* TiSi2O6 (C2): DD-PBE0 theoretical band gap 7.9 eV
* RbMgBi (P4/nmm), -2.25% biaxial strain in the (110) plane, other dimensions held: r2SCAN theoretical band gap 1.0 eV
* gamma′-Ni3Al, (001) plane strained biaxially by -0.8%: r2SCAN theoretical band gap 0.0 eV; vs lab value: unstrained Ni3Al (Cu3Au type, Pm-3m): band gap 0 eV (a metal, no gap)
* Y2ZnIn (P4/mmm): r²SCAN+rVV10+SOC theoretical band gap 0.0 eV